DFT results

Task: estimate the DFT (r2SCAN) result for substitutional N on the Si site with added H near the Al2O3/Si(001) interface (3.5 Å deep in Si, interface 1, top Al2O3/Si(001) interface) (remark: one site in one model; includes a wider rearrangement of the stack; the passivant doesn't stay bonded at the defect; not checked against measurements).
Answer: binding energy (positive if bound) relative to interstitial H 7.9 Å into the Si (Fermi level at the VBM of Si) 1.50 eV